Calculated properties

Crystal  Symmetry  System  Theory  Remark  Result
gaseous CBrI  -  name: bromoiodomethylene  r2SCAN-D4//ωB97X-D3(BJ)  this method's mean absolute error is over its lab check's limit  vertical ionisation energy (VIE) 8.88 eV
rutile SnO2  P42/mnm  vacancy on Sn's site, charge -4, no free-carrier scattering, averaged over directions  r2SCAN + T-matrix and Boltzmann transport  this method missed its lab check on dopants that give free carriers; the defect's scattering is probably a little low; the change in the bonds probably reaches beyond the atoms calculated; a lower structure may have been missed; this charge state may not be the stable one  n<sub>defect</sub> for a 10% reduction in κ<sub>L</sub> at 300 K 8.3e+18 cm⁻³; n<sub>defect</sub> for a 50% reduction in κ<sub>L</sub> at 300 K 1.1e+20 cm⁻³
the aqueous conversion of [MoO2(C4H5O6)(OH)(H2O)] (distorted octahedral, singlet, ligand bound by 1 alcohol OH and 1 carboxyl O, protonated at alcohol O, carboxyl O and coordinated alcohol O) to [MoO2(C4H5O6)(OH)] (octahedral, singlet, ligand bound by 1 alcohol O and 2 carboxyl O, protonated at alcohol O and carboxyl O ×2)  -  balanced by liquid water; ligand, in any protonation state: L-tartrate  PBE0-D3(BJ)/SMD//B3LYP-D4 with no outer waters  not checked against measurements  ΔG°(25 °C) 12.1 kJ/mol
coincidence interface of Cu(111) with Mo(110)  -  10:8 coincidence cell, rotation angle 5.3°, Mo strained by 0.3% and -1.7%  r²SCAN  an idealized interface  nearest-neighbor Cu-Mo distance across the interface 2.63 Å
amorphous In-Ga-Zn oxide (In:Ga:Zn = 2:1:1)  -  O atom (bonded to 1 In and 2 Ga at 1.80 to 2.02 Å), defect-free, quenched sample 4  r²SCAN  such values missed their lab check; a learned potential made the glass  ¹⁷O quadrupole coupling constant (C_Q) 4.64 MHz; EFG asymmetry parameter η 0.80
Si(111), with one H on each top Si atom  -  ordered monolayer of the alkyne C6H10 (Si-H* + R-C≡CH → Si-CH=CHR*, R = butyl)  BEEF-vdW on rev-vdW-DF2 geometries  this kind of calculation missed its lab check  packing density with the lowest energy per molecule among 3.13, 3.91 and 5.21 3.91 molecules/nm²
SiI<sub>4</sub>(a) → SiI<sub>3</sub>(a) + I(a) on CoSi(100)-Co/Si  -  -  harmonic transition-state theory on RPBE//rev-vdW-DF2  further bonds break past the saddle  log10 of the reverse reaction rate per site in s⁻¹ at unit coverages and 300 °C 7.7; log10 of the reaction probability per gas-surface collision at 300 °C 0.0
layered hexagonal AlN (layers constrained to be planar) co-doped with 8.33% Be on the cation sublattice and 8.33% O on the anion sublattice  -  zero pressure, one Al<sub>44</sub>Be<sub>4</sub>N<sub>44</sub>O<sub>4</sub> SQS  HSE06 on r2SCAN+rVV10 geometries  not checked against measurements  E<sub>VBM</sub> − E<sub>VBM</sub>(wurtzite), aligned at the anions 1.14 eV; CBM relative to wurtzite CBM (aligned at the anions) 0.33 eV
clean Ru(0001)  -  reaction Cl* + SiH3* → SiH3Cl (ligand's removal by a reducing agent's fragment; following SiH3Cl → SiH3* + Cl*; the grafted Si is bonded to three Ru of the surface), in-plane supercell area 1.01 nm²  r2SCAN+rVV10  not checked against measurements; other bonds change too  E<sub>a</sub> from the start of the path 0.93 eV; reverse activation energy from the adsorbed products 0.14 eV
Ru(cyclo[CCHCHCHCH])Cp adsorbed on Ru/Si-terminated CsCl-type RuSi(110)  -  -  rev-vdW-DF2  -  d(Ru_ads–Si_surf), shortest 2.38 Å; shortest bond from adsorbate Ru to surface Ru 2.83 Å; d(C_ads–Ru_surf), shortest 2.17 Å; longest ruthenium-carbon bond length in the adsorbate 2.28 Å; longest carbon-carbon bond length in the adsorbate 1.49 Å
La,Ga-codoped polar orthorhombic (Pca2_1) Hf<sub>0.5</sub>Zr<sub>0.5</sub>O<sub>2</sub> with La on 6.25% and Ga on 6.25% of the cation sites and compensating vacancies on 3.12% of the O sites  -  cell and ions relaxed to zero stress, single Hf<sub>14</sub>Zr<sub>14</sub>La<sub>2</sub>Ga<sub>2</sub>O<sub>62</sub> SQS cell, single-domain state, 1 along the long axis, 3 along P measured from the fluorite phase  HSE  not checked against measurements  elastic constant C<sub>11</sub> 314 GPa; elastic constant C<sub>22</sub> 347 GPa; elastic constant C<sub>33</sub> 363 GPa; elastic constant C<sub>23</sub> 123 GPa; elastic constant C<sub>13</sub> 100 GPa; elastic constant C<sub>12</sub> 122 GPa
hydroxylated monoclinic ZrO<sub>2</sub> (-111) facet with 4.5 μ-OH groups per nm²  -  S atom (in C6H5S; bonded to C, and to Zr of the surface; accepting an H bond from O) of reacted PhSH (split into C6H5S (on Zr) and H (on O)), adsorbed at an areal density of 0.75/nm²  PBEsol ΔSCF on r2SCAN+rVV10 geometries  its lab check passed, but had no case like this; other products may be lower  sulfur 2p3/2 ionisation energy referred to the adsorbate-free surface's vacuum level after calibration against a single measured line 166.23 eV
(110)-oriented Mo with a (2×1) superstructure of O in threefold hollows (one O per two surface Mo atoms)  -  tetrakis(dimethylamido)hafnium adsorbed, in-plane cell area 1.12 nm²  optB88-vdW//r2SCAN+rVV10  not checked against measurements; the adsorbed molecule has a nearly broken bond  energy change on adsorption of the intact molecule (negative if bound) -3.05 eV
β-silicon nitride  -  C<sub>Si</sub> defect, off-centre C configuration, q = -2, n<sub>def</sub> = 1 × 10^20 cm^-3, phonon–electron scattering omitted, directional avg.  PBEsol (partly with r2SCAN force constants) + T-matrix and Boltzmann transport  the same calculation in r2SCAN missed its lab check on dopants that give free carriers; this method makes the pure crystal's conductivity far too high  κ<sub>lat</sub> at 300 K with the defects modeled as pure mass disorder 148 W m⁻¹ K⁻¹
pentamolybdenum trisilicide (Mo<sub>5</sub>Si<sub>3</sub>)  I4/mcm, No. 140  Mo<sub>i</sub> defect, most stable open-site configuration found, dumbbells excluded  r2SCAN + dilute-defect thermodynamics  not checked against measurements  apparent defect formation energy at 300 °C, stoichiometric composition 6.16 eV; E<sub>f</sub>^eff (300 °C, 0.2 at.% excess Mo) 5.74 eV; E<sub>f</sub>^eff (300 °C, 0.2 at.% excess Si) 6.80 eV
a-WO<sub>3</sub> surface (4.1 OH nm⁻²) representing the native oxide of tungsten  -  reaction [C2H3O2]* + Ru(EtCp)2 → EtCp* + [C2H3O2]Ru(EtCp) (Ru(EtCp)2 = bis(ethylcyclopentadienyl)ruthenium) at a full inhibitor layer of acetic acid (bound by AcOH + OH* → C2H3O2* + H2O; 3.4 per nm²), less one molecule per cell,, in-plane cell area 1.46 nm²  HSE06-D3(BJ)//r2SCAN+rVV10  not checked against measurements; a higher saddle may lie on the way; an inhibitor lifts off the surface, over an unknown barrier; from a constrained structure, not a true saddle; its electronic state is in doubt; may be too low, as electrons probably enter the slab's coarsely sampled conduction band; one patch of a glass that a learned potential made  apparent activation energy relative to the separated reactants 1.70 eV; activation barrier relative to the adsorbed state 2.79 eV
aqueous [Ni(NH<sub>2</sub>OH)<sub>3</sub>(H<sub>2</sub>O)<sub>3</sub>]²⁺ ion  -  octahedral, triplet, ligand bound by 3 amine N, protonated at O on N ×3; ligand, in any protonation state: hydroxylamine  B3LYP-D4/C-PCM with 12 explicit outer waters  -  mean nickel–amine nitrogen bond length 2.102 Å; mean bond length ⟨Ni–O<sub>w</sub>⟩ 2.136 Å; count of donated hydrogen bonds to outer-sphere water 8; no. of H-bonds accepted from outer H₂O 6
oxygen vacancy (V_O) close to the interface between amorphous Al<sub>2</sub>O<sub>3</sub> and amorphous SiO<sub>2</sub>  -  4.7 Å from interface 1 in a-SiO<sub>2</sub>, coordinated by 2 Si  HISS  one site in one model; a lower state of another sort isn't counted; the same calculation in HSE06 missed its lab check  U_eff (q = +1) -2.89 eV
P42/nmc Hf<sub>0.5</sub>Zr<sub>0.5</sub>O<sub>2</sub> containing 12.5 cation% Al, 6.25 cation% Ge and compensating vacancies on 3.12% of O sites  -  zero pressure, one Hf<sub>13</sub>Zr<sub>13</sub>Al<sub>4</sub>Ge<sub>2</sub>O<sub>62</sub> SQS  LDA  not checked against measurements; the tetragonal cell is distorted, and is tetragonal only on average  mean optical dielectric constant 5.01
cubic (zinc-blende) ZnS(110) with H<sub>2</sub>S adsorbed two-thirds molecularly and one-third dissociatively as SH and H, at one molecule per surface Zn site  -  band of the S-H stretch of SH2 bonded to Zn (the 5th highest in wavenumber of 6 such; one mode per cell), 1.2 nm² per periodic cell  r2SCAN+rVV10  not checked against measurements  infrared band strength per cell for out-of-plane polarisation 37 km/mol
gas-phase reaction SiH3(OSiH3) → SiH2 + SiH3(OH)  -  -  ωB97M-V//PBE0-D3(BJ)  not checked against measurements  reaction enthalpy change, ΔH<sub>rxn</sub> (298 K) 322.3 kJ/mol; Gibbs free energy of reaction at 298 K and 1 bar 278 kJ/mol; Gibbs free energy of reaction at 500 K and 1 bar 245 kJ/mol; Gibbs free energy of reaction at 700 K and 1 bar 211 kJ/mol
Hf_Cu in Cu(100) (site depth 1.8 Å)  -  -  BEEF-vdW on rescaled rev-vdW-DF2 geometries  the same calculation in rev-vdW-DF2 missed its lab check on pure metals  E<sub>f</sub>(Hf_Cu) with respect to solid Hf and Cu 0.09 eV; solute segregation energy (zero at the corresponding site 5.4 Å deep, negative where this site is more stable) -0.10 eV
amorphous InGaZnO4  -  O atom (bonded to 2 In, 1 Ga and 1 Zn; 3.01 Å from the defect) at interstitial H (charge -1; as H on metal; nearest metals Zn at 1.6 Å, Ga at 1.7 Å, Zn at 3.0 Å, Zn at 3.2 Å and Ga at 3.3 Å)  r²SCAN  not checked against measurements; a learned potential made the glass; usually not the lowest form at this charge; without the cell's charged background, about 0.2 eV higher per unit of positive charge; with the core hole its sign may differ  initial-state ΔBE(O 1s) vs. the O mean in the defect-free film 0.27 eV; initial-state O 1s core-level binding energy shift relative to the same atom in the defect-free structure -0.10 eV
zinc-blende GeSi  -  Au<sub>i</sub> defect  HSE  a lower state may be missing; a less sure level; unreliable, as a larger cell changes the relaxation energy greatly; this method missed its lab check on levels  mean phonon energy of the q → q + 1 hole-capture transition with q = 0 23 meV